DFT results

Nb on Mo's site beside N on S's site in free-standing monolayer 2H-MoS2 / HSE06 hybrid DFT (remark: such sites, shapes and spins missed their lab check) / distance from the N atom to its nearest neighbour, Mo (charge -2) 1.99 Å / Bader charge of the N atom (charge -2) -1.24 e